Computed values

compound; space group; system; functional; remark; result
baddeleyite (ZrO₂); -; ruthenium incorporated on the zirconium sublattice (Ru_{Zr}), net spin 3 μB at charge +1 and 2 μB at charge 0; HISS; "the host also self-traps holes; such values missed their lab check"; "vertical emission energy for radiative hole capture at charge state 0 1.24 eV; vertical absorption energy for exciting a valence band electron to the defect at charge +1 3.08 eV"
gas-phase dissociative electron attachment e⁻ + TiCl2(OMe)2 → TiCl2(OMe) + OCH3⁻; -; -; r2SCAN-D4//ωB97X-D3(BJ); not checked against measurements; thermochemical onset at 0 K 2.72 eV
InP; -; antisite phosphorus on the indium sublattice paired with oxygen incorporated on the phosphorus sublattice (P_{In}–O_{P}), in its lowest form at each charge; DD-r2SCAN; -; "ε(3+/+) − E_v 0.08 eV; linear pressure coefficient of ε(+3/+1) − E_VBM -90 meV/GPa; pressure coefficient of the depth of the (+3/+1) charge transition level below the conduction band edge 178 meV/GPa"
aqueous [Ru(C3H5O3)(H2O)4]²⁺; -; "octahedral, doublet, ligand bound by 1 alcohol OH and 1 carboxyl O, protonated at coordinated alcohol O; ligand, in any protonation state: L-lactate"; ωB97M-V/SMD//B3LYP-D4 with 12 explicit outer waters; a structure keeps a stray imaginary mode; Σq_IAO(outer H2O) 0.81 e
Br atom transfer from adsorbed Al(CH₃)Br₂ to the Al-terminated Al₃Ti(110) surface, leaving Al(CH₃)Br*; -; -; harmonic transition-state theory on optB88-vdW//rev-vdW-DF2; the same calculation in rev-vdW-DF2 missed its lab check on barriers; "log10 of the forward rate constant in s⁻¹ at 200 °C 11.1; log10 of the forward rate constant in s⁻¹ at 300 °C 11.4; log10 of the forward rate constant in s⁻¹ at 400 °C 11.6; log10 of the reverse reaction rate per site in s⁻¹ at unit coverages and 300 °C 12.3; log10 of the fraction of gas-phase collisions with the surface that lead to reaction at 300 °C 0.0"
a-In-Zn-O (cation ratio In:Zn = 1:1); -; "In atom (bonded to 5 O; 3.91 Å from the defect) at an O vacancy (charge 0; the missing O was bonded to 1 In and 3 Zn; nearest metals In at 1.5 Å, Zn at 1.7 Å, Zn at 2.4 Å, Zn at 2.4 Å and In at 3.4 Å)"; r2SCAN meta-GGA; "such values missed their lab check, which had only other elements; a learned potential made the glass"; "nuclear quadrupole interaction constant C_Q(¹¹⁵In) 261 MHz; asymmetry parameter of the nuclear quadrupole interaction 0.52"
fluorinated α-Al₂O₃(0001) with 10.2×10¹⁴ F/cm²; -; reaction Al(HCOO)* + F* + HCOOH(g) → Al(HCOO)2* + HF(g) at a top Al atom (originally bonded to 3 F and 3 O), in a rebuilt form of the surface, 1.37 nm² cell; r2SCAN+rVV10; "not checked against measurements; the starting site has a lower form; the surface has many rebuilt forms, and lower ones may exist"; reaction energy of the ligand's uptake -0.61 eV
oxygen vacancy in amorphous indium–gallium–zinc oxide (In:Ga:Zn atomic ratio 4:2:3); -; 168-atom sample no. 3, Fermi level at the conduction band minimum, against ½O2; r2SCAN meta-GGA; "a learned potential made the glass; not checked against measurements"; min. E_f over sites (charge state 0) 2.57 eV
electron-impact ion-pair formation from gas-phase RuI₂(CO)₃ producing RuI₂(CO)₂⁻ and CO⁺; -; -; PBE0-D3(BJ)//ωB97X-D3(BJ); not checked against measurements; thermochemical onset at 0 K 12.19 eV
amorphous SiO₂ with 4.1×10¹⁴ OH/cm²; -; "reaction O-H* + Ru(tmm)(CO)3 → O-Ru(CO)3(tmm·H)* (Ru(tmm)(CO)3 = tricarbonyl(trimethylenemethane)ruthenium) at a full inhibitor layer of acetic acid (bound by AcOH + OH* → C2H3O2* + H2O; 3.4 per nm²), less one molecule per cell,, 1.45 nm² cell, gas at 10 Pa"; transition-state theory on r2SCAN+rVV10; "not checked against measurements; one patch of a glass that a learned potential made; the slab has a lower form; with estimated vibrations"; "Arrhenius parameter E_a for the rate constant from the adsorbed state at 250 °C 1.36 eV; log₁₀ of the Arrhenius prefactor for the surface reaction starting from the adsorbed state, in s⁻¹, at 250 °C 12.5; log10 of the surface reaction rate constant relative to the adsorbed state, k in s⁻¹, T = 250 °C -0.6; log10 k_r (reverse reaction, k_r in s⁻¹) at 250 °C 2.3; log10(forward TOF / s⁻¹) at 250 °C, without the back reaction -8.8"
gaseous W(CO)3(N2); -; name: tricarbonyl(dinitrogen)tungsten; ωB97M-V//ωB97X-D3(BJ); -; "N 2p character of the excess-electron orbital in the relaxed anion 58 %; W 5d character of the excess-electron orbital in the relaxed anion 15 %; C 2p character of the excess-electron orbital in the relaxed anion 9 %; fraction of the relaxed anion's excess-electron orbital outside the occupied free-atom shells 8 %; rms radius of the anion orbital holding the extra electron after geometry relaxation 2.0 Å"
hydroxylated monoclinic HfO₂(001) with a bridging OH coverage of 7.6 per nm², in which 1.9 OH per nm² have been replaced by F; -; reaction OH(surface) + HF(g) → F(surface) + H2O(g), 1.05 nm² cell; r2SCAN+rVV10; not checked against measurements; "ΔE_r averaged over coverage from 0 to this value -0.46 eV; incremental reaction energy, averaged from 0.9 per nm² up to this coverage -0.46 eV"
C₂H₅* + O* → CH₃CH* + OH* on Co(0001); -; -; harmonic transition-state theory on rev-vdW-DF2; this method missed its lab check on barriers; "log10 of the forward rate constant in s⁻¹ at 200 °C, per site at unit coverages 2.1; log10 of the forward rate constant in s⁻¹ at 300 °C, per site at unit coverages 4.1; log10 of the forward rate constant in s⁻¹ at 400 °C, per site at unit coverages 5.5; log10 of the reverse reaction rate per site in s⁻¹ at unit coverages and 300 °C 4.6"
TiN(111), with a full layer of NH in the places of the next N; -; reaction N-H* + MoO2Cl2 → N-MoO2Cl* + HCl (first ligand exchange), 0.93 nm² cell; rev-vdW-DF2//r2SCAN+rVV10; "r2SCAN+rVV10 missed its lab check on barriers; a lower path may exist; other bonds change too; the path was followed in a higher electronic state"; "transition-state energy relative to the adsorbed state 1.04 eV; transition-state energy relative to the separated reactants 0.14 eV; backward barrier from the adsorbed products 1.24 eV; max(E_j − E_i) over all states i and later states j of the reaction path, including the desorbed state 1.04 eV"
(2×1)-reconstructed Si(100) carrying one I on every dimer atom; -; etch step (*Si)2(*SiI)SiI + I(g) → (*Si)2SiI2 + *SiI• (I• breaking the Si-Si dimer bond), 1.18 nm² cell; r2SCAN+rVV10; "not checked against measurements; includes the strain of a crowded layer; without the halogen atom's spin-orbit coupling"; binding energy of the reactant on the surface before reaction (negative if bound) -0.55 eV
GaMe3 adsorbed on Mo(110), with half a layer of O in threefold hollows (2×1); -; coverage 0.89 per nm², reacted: split into GaC2H6 (on O) and CH3 (on Mo), 1 Ga-C bond opened; vdW-DF2; "not checked against measurements; other products may be lower"; energy of reactive adsorption from the gas phase, negative for exothermic adsorption -1.10 eV
clean W(110); -; "reaction HfCp(NMe2)3 → C11H22HfN3* + H* (by C-H scission; HfCp(NMe2)3 = (cyclopentadienyl)tris(dimethylamido)hafnium) at a full inhibitor layer of diethyl sulfide (bound by Et2S → C2H5S* + C2H5*; 2.7 per nm²), less one molecule per cell,, 1.48 nm² cell"; r2SCAN+rVV10; "an unconfirmed saddle; the inhibitors move aside, over an unknown barrier"; "transition-state C–H distance (reacting atoms) 1.59 Å; transition-state H–W distance (reacting atoms) 1.83 Å; transition-state C–W distance (reacting atoms) 3.23 Å"
β-MoSi₂; #180; interstitial chromium atom (Crᵢ), in the growth that favours it most, with chemical potentials relative to the elements of -0.08 eV for Cr; r2SCAN with HSE06 band edges; "an unsure finite-size correction; a lower state may be missing; not checked against measurements"; defect formation energy with E_F halfway between the VBM and CBM 6.45 eV
HI adsorbed on Rh(111); -; -; rev-vdW-DF2; "this method missed its lab check on binding energies; some starts fell apart, so it may be short-lived"; "ΔG_ads (harmonic approximation, 200 °C, 10 Pa) 0.27 eV; ΔG_ads (harmonic approximation, 300 °C, 10 Pa) 0.48 eV; ΔG_ads (harmonic approximation, 400 °C, 10 Pa) 0.69 eV"
reaction dmbd* + O* → CH3C(CH)C(CH2)CH3* + OH* on Ru(0001); -; dmbd: 2,3-dimethylbutadiene; r2SCAN+rVV10//rev-vdW-DF2; the same calculation in rev-vdW-DF2 missed its lab check; E_TS − E_IS, with the reactants adsorbed separately as the initial state 1.42 eV
the gas-phase reaction Al(CH3)3 + cyclo[CH2SiH2CH2SiH2] → Al(CH2SiH2CH2SiH2CH3)(CH3)2; -; "second reactant: a molecular model of a carbosilane ring of two Si; surface modeled: a low-k organosilicate"; transition-state theory with Eckart tunneling on r2SCAN-D4//ωB97X-D3(BJ); not checked against measurements; "log10 of the high-pressure-limit rate constant (cm³ molecule⁻¹ s⁻¹) at 100 °C -27.1; log10 of the high-pressure-limit rate constant (cm³ molecule⁻¹ s⁻¹) at 200 °C -24.6; log10 of the high-pressure-limit rate constant (cm³ molecule⁻¹ s⁻¹) at 300 °C -22.9; log10 of the high-pressure-limit rate constant (cm³ molecule⁻¹ s⁻¹) at 400 °C -21.7"
polar orthorhombic (Pca21) HfO2 with Be on 9.38% of the cation sites and compensating vacancies on 4.69% of the O sites; -; stress-free, one quasi-random Hf29Be3O61 cell, single domain, axis 1 the long one and 3 along the polarization as counted from fluorite; r2SCAN+rVV10; "not checked against measurements; the polar phase is strongly distorted; a more distorted form of the stress-free polar phase is lower"; "e33 piezoelectric coefficient -0.71 C/m2; e31 piezoelectric coefficient -0.65 C/m2; e32 piezoelectric coefficient -0.88 C/m2; e15 piezoelectric coefficient 0.03 C/m2; e24 piezoelectric coefficient 0.59 C/m2"
gas-phase reaction GaCl2(NHEt) → GaHCl2 + HN=CHMe; -; -; ωB97M(2)//PBE0-D3(BJ); not checked against measurements; enthalpy of reaction at 298 K 127.6 kJ mol⁻¹
amorphous Ga₂O₃; -; "Ga atom (bonded to 4 O; 2.87 Å from the defect) at interstitial H (charge -1; as H on metal; nearest metals Ga at 1.6 Å, Ga at 2.4 Å, Ga at 2.6 Å, Ga at 2.9 Å and Ga at 2.9 Å)"; LAK on r2SCAN geometries; "such values missed their lab check; a learned potential made the glass; the structure isn't a minimum in HSE06; usually not the lowest form at this charge"; NQCC C_Q for Ga-71 17.6 MHz